{"formula": "GeSb2Zr6", "sg": "P-62c", "xc": "PET-MAD-S 1.6 (machine-learned potential)", "remark": "doubtful: a label or description may not fit the structure that was computed", "ΔE relative to the P-62m ordered structure (50% unlike pairs) [meV/atom]": 78.09}